Computed values

hexagonal gallium(III) nitride, calcium dopant on a gallium site adjacent to a germanium dopant on a gallium site, charge +1, spin 1/2, about C1 symmetry, nucleus: Ga with 4 N at 1.92 to 1.96 Å, 1.96 Å from the atom with the most spin, the lower in isotropic coupling's size of 2 such
functional: PBEsol on HSE06 geometries
remark: the isotropic part lacks core polarization
isotropic hyperfine parameter a(⁶⁹Ga): -58.6 MHz
Ga-69 dipolar hyperfine constant A_dip (A∥ = A_iso + 2A_dip): 2.56 MHz

beta-gallia, strontium dopant on a gallium site, charge +2, spin 3/2, on the Ga site with 6 O at a mean 2.00 Å, about Cs symmetry, nucleus: Ga with 4 O at 1.81 to 1.87 Å, 3.89 Å from the atom with the most spin, mean of 2 alike
functional: DD-PBE0 on HSE06 geometries
remark: a lower, rearranged state exists; a state with opposed spins is lower; the ground state is unsure; the isotropic part lacks core polarization
isotropic hyperfine parameter a(⁶⁹Ga): -18.4 MHz
Ga-69 dipolar hyperfine constant A_dip (A∥ = A_iso + 2A_dip): -0.28 MHz